gaseous MoHCl3(PMe3)2 was studied in ωB97M-V//PBE0-D3(BJ), where its ground-state spin multiplicity equals 3.
Within r2SCAN, interstitial H in amorphous In-Zn oxide (In:Zn = 1:5) (mean over sites) (remark: a learned potential made the glass; not checked against measurements) is found to have a lowest barrier for a single proton hop to another O in the +1 charge state of 0.63 eV.
Within r2SCAN, amorphous indium-magnesium oxide with a cation ratio of In:Mg = 5:1 (remark: a learned potential made the glass; not checked against measurements) is found to have a fraction of 3-fold coordinated O atoms of 16 %, a fraction of 4-fold coordinated O atoms of 81 % and a fraction of 5-fold coordinated O atoms of 2 %.
An O atom (neighbours Ga at 1.85 Å (which has 3 O), Zn at 2.02 Å (4 O), In at 2.20 Å (5 O), Zn at 2.29 Å (4 O); 2.61 Å from the defect) at an O vacancy (charge +1; the missing O was bonded to 1 In, 1 Ga and 1 Zn; nearest metals Ga at 1.9 Å, Zn at 2.3 Å, In at 2.5 Å, Zn at 3.2 Å and In at 3.4 Å) in glassy InGaZnO₄ was studied in LAK on r2SCAN geometries (remark: not checked against measurements; a learned potential made the glass; it may ionize in a larger cell; this form is never the stable one in HSE06), where its one-third of the trace of the ¹⁷O hyperfine tensor equals -77.0 MHz, its ¹⁷O HFC tensor principal value of least magnitude equals -68.0 MHz, its oxygen-17 principal hyperfine parameter A of intermediate magnitude equals -68.0 MHz and its ¹⁷O hyperfine coupling A_zz (largest-magnitude principal value) equals -96.0 MHz.
Within B3LYP-D4/C-PCM, the second transition state in the aqueous cleavage of the Si-Ge bond of Si(OSiH3)(GeH3)2-GeH3 (a cluster model of SiGe under its native oxide) by OH⁻ (3 further explicit waters, etchant at 1 mol/L, associative path; at this point: Si-Ge breaks) is found to have a Si–Ge(leaving group) distance of 3.160 Å and an imaginary-mode frequency ν_i (magnitude) of 52 cm-1.
rutile TiO₂ ((111) film biaxially strained by +1%, C2/c structure, indexed on the parent rutile cell with a ≤ b, single domain, clamped at constant strain, 0 K) was studied in LDA (remark: the same calculation in r2SCAN+rVV10 missed its lab check; its symmetry isn't settled; undoped rutile TiO2 comes out much too soft), where its directionally averaged static relative permittivity ε_r equals 346, its static dielectric constant perpendicular to the film equals 313, its ε_s along a equals 244, its static permittivity ε_b equals 244 and its zero-frequency relative permittivity for E ∥ c equals 550.
an isolated neutral P–Ge atom pair (lowest electronic state found, relative to the separated-atom limit) was studied in scalar-relativistic PBE0 (remark: not checked against measurements), where its E_int at R = 1.1 Å equals 47.69 eV, its E_int at R = 1.2 Å equals 30.56 eV, its E_int at R = 1.3 Å equals 18.73 eV, its E_int at R = 1.4 Å equals 10.57 eV, its E_int at R = 1.5 Å equals 5.059 eV and its E_int at R = 1.6 Å equals 1.451 eV.
Within LAK with a full core hole on r2SCAN geometries, an O atom (of a hydroxyl; neighbours Ga at 1.87 Å (which has 4 O), Zn at 1.98 Å (4 O); H at 0.987 Å; 0.99 Å from the defect) at interstitial H (charge +1; as a hydroxyl; nearest metals Zn at 2.4 Å, Ga at 2.4 Å, In at 2.4 Å, Ga at 2.8 Å and In at 2.8 Å) in amorphous oxide with a metal composition of In:Ga:Zn = 1:2:1 (broadening of 1 eV, energy axis shifted so the ZnO peak matches experiment) (remark: such values missed their lab check; a learned potential made the glass) is found to have an O K-edge absorption threshold (taken at a cross-section of 0.25 Mb) of 533.87 eV, a centroid energy of the O K-edge absorption spectrum between 528 and 548 eV of 539.59 eV, an O K-edge NEXAFS peak position (1st of 2) of 537.6 eV and an O K-edge absorption peak energy (2nd of 2 peaks) of 541.8 eV.